Simulation summary

compound; symmetry; case; theory; remark; A_iso(³³S) [MHz]; ³³S anisotropic hf interaction constant b (A_parallel = a_iso + 2b) [MHz]
zinc-blende gallium arsenide; No. 216; defect pair of a S dopant on an As site and a Ga-on-As antisite, charge 0, spin 1/2, about C1 symmetry, nucleus: S with 4 Ga at 2.43 to 2.52 Å, part of the defect, 4.06 Å from the atom with the most spin; PBEsol on HSE06 geometries; "sensitive to the k-mesh; the isotropic part lacks core polarization"; -0.83; 0.30
wurtzite ZnO; P63mc; S on O's site next to a vacancy of Zn, charge -1, spin 1/2, about Cs symmetry, nucleus: S with 3 Zn at 2.30 to 2.31 Å, part of the defect and with the most spin; DD-PBE0 on HSE06 geometries; "this charge is never the stable one; the isotropic part lacks core polarization"; 87.8; 54.8
baddeleyite-type hafnia; -; defect pair of a H interstitial and a S dopant on an O site, charge 0, spin 1/2, on the O site with 3 Hf at a mean 2.08 Å, about C1 symmetry, nucleus: S with 1 H at 1.84 Å and 3 Hf at 2.39 to 2.57 Å, part of the defect, 1.84 Å from the atom with the most spin; DD-PBE0 on HSE06 geometries; "this charge is never the stable one; the isotropic part lacks core polarization"; 18.7; 33.0
wurtzite aluminum nitride; -; defect pair of a S dopant on a N site and a Ga dopant on an Al site, charge 0, spin 1/2, about Cs symmetry, nucleus: S with 3 Al at 2.21 to 2.25 Å and 1 Ga at 2.36 Å, part of the defect, 2.36 Å from the atom with the most spin; r²SCAN on HSE06 geometries; the isotropic part lacks core polarization; -2.91; -0.24
silicon-I; -; defect pair of a S substitutional and a Bi substitutional, charge 0, spin 1/2, about Cs symmetry, nucleus: S with 3 Si at 2.30 to 2.33 Å, part of the defect, 2.33 Å from the atom with the most spin; PBEsol on HSE06 geometries; "probably depends on the cell's size; the isotropic part lacks core polarization"; 105; 2.03
4H-SiC; P63mc; Ga on Si's site next to S on C's site, 4H polytype, charge 0, spin 1/2, on the hexagonal site of C and the hexagonal site of Si, about C1 symmetry, nucleus: S with 3 Si at 2.16 to 2.19 Å and 1 Ga at 2.28 Å, part of the defect, 2.19 Å from the atom with the most spin; r²SCAN on HSE06 geometries; "may not be the lowest state of this charge; the cell is far too small for this state; sensitive to the k-mesh; the isotropic part lacks core polarization"; 59.2; 1.64
beta-gallium(III) oxide; -; defect pair of a S dopant on an O site and a Fe dopant on a Ga site, charge 0, spin 5/2, on the O site with 3 Ga at a mean 1.91 Å and the Ga site with 6 O at a mean 2.00 Å, about C1 symmetry, nucleus: S with 2 Ga at 2.18 to 2.28 Å and 1 Fe at 2.31 Å, part of the defect, 2.31 Å from the atom with the most spin; PBEsol on HSE06 geometries; the isotropic part lacks core polarization; 6.53; 2.37
diamond (carbon); -; defect pair of a C vacancy and a S substitutional, charge -1, spin 1/2, about D3d symmetry, nucleus: S with 6 C at 1.97 Å, part of the defect and with the most spin; DD-PBE0 on HSE06 geometries; the isotropic part lacks core polarization; 1102; -2.31